Computed values

formula & space group & case & theory & remark & result \\
\hline
Ba3SrSSe3 & Pmmm, no. 47 & - & HSE06 & - & calculated band gap 2.89 eV \\
YSc2In3 & P4/mmm & - & HSE06 & - & calculated band gap 0.00 eV \\
CuAl3 & Pm-3n & - & PET-OMAD-S (machine-learned potential) & - & longitudinal speed of sound in a polycrystal 5.254 km/s; transverse speed of sound in a polycrystal 2.146 km/s; elastic Debye temperature 293.1 K \\
Zr3Pd4Bi2As2 & I-42m, no. 121 & - & PBEsol & - & elastic Debye temperature 245.6 K \\
B2NP & I-42d, no. 122 & - & PBEsol & - & electron effective mass 0.33 m_e \\
TaAgAl & P4/nmm, no. 129 & - & PET-OMat-S (machine-learned potential) & - & lowest optical phonon at the zone centre (negative if imaginary) 65.41 cm⁻¹ \\
Mg2In2O5 & R3m & +3% uniaxial strain along [0001], other dimensions held & r2SCAN & without LO-TO splitting & highest zone-center phonon 680 cm-1 \\
Pb3ZnSeTe3 & Amm2, no. 38 & - & PBEsol & - & hole mass (harmonic mean over directions) 0.183 m_e; shear modulus (Hill average) 16.71 GPa; Young's modulus (Hill average) 42.95 GPa; Poisson's ratio (Hill average) 0.285; longitudinal speed of sound in a polycrystal 2.702 km/s \\
V2MoSi2 & P4/mbm, no. 127 & - & r2SCAN & - & resistivity at 300 K 57.3 μΩ cm \\
PbGa2Te4 & Cccm & - & PBEsol & - & electron effective mass 0.24 m_e \\
Mg2Cd2ZnS5 & I-4m2, no. 119 & - & r2SCAN & - & density 3.593 g/cm³; mean distance to the nearest neighbour 2.450 Å; lattice constant a 4.019 Å; lattice constant c 28.56 Å; mean distance from the S site to its 4 nearest neighbours 2.467 Å \\
ZrSi2-type HfGe2 & - & uniaxial strain ε = +1% along [001] & HSE06 & - & density of states within about 0.2 eV of the Fermi level 0.261 states/eV per atom; energy relative to the unstrained cell 1.095 meV/atom; uniaxial stress, positive in tension 1.709 GPa \\
MgCdMo2N4 & P-3m1 & on the lattice of MgZnMo2N4 & EV93 & - & calculated smallest direct gap 1.611 eV \\
TaV2N3 & P4/mmm & on the lattice of TaNb2N3 & MS1 & - & density of states within about 0.2 eV of the Fermi level 0.461 states/eV per atom; spin polarisation near the Fermi level 12.02 %; largest spin moment on one atom 1.439 μB \\
BaSrLaTaO6 & R3 & - & PBEsol & - & formation energy -3.16 eV/atom \\
CaMgVI6 & P312, no. 149 & (0001) in-plane biaxial strain of +1% & HSE06+D3 & without LO-TO splitting & highest zone-center phonon 223 cm-1 \\